Calculated properties

We ran mBEEF on Ge4MoV (Cmmm, orthorhombic) (remark: doubtful: it includes the strain energy of another functional's geometry) and found that its energy of mixing from MoGe2 and VGe2 in the I4/mmm structure is -0.337 meV/atom.